[r2SCAN] In6GaSnO12 (R-3): formation energy per atom = -1.79 eV atom⁻¹
[PBEsol] K3Mn2O8 (R-3m): formation energy per atom = -1.68 eV atom⁻¹
[r²SCANh] Zn10Si9As4P12Te4 (I-4): formation energy per atom = -0.36 eV atom⁻¹
[HSE06] LiBTe2 (I-42d): formation energy per atom = -0.28 eV atom⁻¹
[r²SCAN+rVV10] ScAlRhTa3O6F12 (P3): formation energy per atom = -3.30 eV atom⁻¹
[PBEsol] Na2AgAlSb2 (P-4m2): formation energy per atom = -0.27 eV atom⁻¹
[r2SCAN] ScNb4C4N (P3m1): formation energy per atom = -0.87 eV atom⁻¹
[r2SCAN] Be8GeSi2As2Se7 (Pmn21): formation energy per atom = -0.69 eV atom⁻¹
[r2SCAN] zinc tin nitride (P-4m2): formation energy per atom = -0.07 eV atom⁻¹
[r2SCAN] CrMnSi4 (C222): formation energy per atom = -0.18 eV atom⁻¹
[PBEsol] TiTaRu2 (Fm-3m): formation energy per atom = -0.53 eV atom⁻¹
[HSE06] Li5Cu4V3S12 (P222): formation energy per atom = -1.01 eV atom⁻¹
[r2SCAN] PbTi3O7 (C2/c): formation energy per atom = -2.91 eV atom⁻¹
[r2SCAN] Na2Pt2Ge (Immm): formation energy per atom = -0.46 eV atom⁻¹
[rev-vdW-DF2] TaSe (R-3m): formation energy per atom = -0.58 eV atom⁻¹
[r²SCAN+rVV10] Rb4Cu7Se7 (C2221): formation energy per atom = -0.54 eV atom⁻¹